DFT results

the YbIn₃(111) surface [Pm3̄m] (13.2 Å slab) was studied in DFT-PBEsol, where its work function Φ equals 3.9 eV.
the MoNiAu₂(110) surface [P4mm] (3.9 Å slab) was studied in DFT-HSE06, where its calculated band-gap energy equals 0.0 eV.
A thin (110)-oriented layer of MoCr (thickness ≈ 10 Å, Fe substituted for the outermost Cr) was studied in DFT-PBEsol, where its electronic density of states near the Fermi level (within about 0.2 eV) equals 0.968 states/eV per atom and its spin polarisation near the Fermi level equals 1.24 %.
Within DFT-r2SCAN, a substitutional sulfur impurity at the oxygen site (site 1 of 2) in Mn₃B₂O₆ [Pnnm] (1 of 24 replaced) (remark: not the ground state) is found to have a substitution energy E_sub of 3.9 eV.
Within DFT-PBEsol, a neutral molybdenum-on-tungsten antisite in NbWMoCo₅ [Amm2] (32-site supercell) is found to have an electronic density of states near the Fermi level (within about 0.4 eV) of 1.083 states/eV per atom, a spin polarisation near the Fermi level of 1.54 %, a M_tot per cell of 3.228 μ_B and a largest local spin magnetic moment μ_spin of 0.466 μ_B.
Within DFT-HSE06, the Rb₂TeO₂F₄(101) surface [I4/m] (20.4 Å slab) is found to have a valence band maximum below the vacuum level of 7.6 eV.
Within DFT-HSE06, TaMn₂Ge [P4/mmm] (remark: doubtful: it includes the strain energy of another functional's geometry) is found to have a formation energy per atom of 0.5 eV/atom.
A substitutional indium impurity at the tin site in Ag₆SnSb [P4/mmm] (1 of 4 replaced) was studied in AM05 (remark: doubtful: it includes the strain energy of another functional's geometry), where its substitution energy E_sub equals 0.0 eV.